We ran PET-OMAD-S (machine-learned potential) on B2Al3InN6 in No. 1 and found that its lowest optical phonon at the zone centre (negative if imaginary) is 172.1 cm⁻¹.
When Sc4Fe in I4/m is calculated with PET-OMat-S (machine-learned potential), the lowest optical phonon at the zone centre (negative if imaginary) is 89.83 cm⁻¹.
When Ag12Sn2BiAs in No. 139 is calculated with MACE-MPA-0 (machine-learned potential), the lowest optical phonon at the zone centre (negative if imaginary) is 47.73 cm⁻¹.
When NpI3 in No. 176 is calculated with DFT (r2SCAN) (remark: not the ground state; doubtful), the lowest optical phonon at the zone centre (negative if imaginary) is 44.67 cm⁻¹.